Calculated properties

With SCAN, we obtain for MoReS4 in P-6m2 a magnetic moment per atom of 0.12 μB/atom.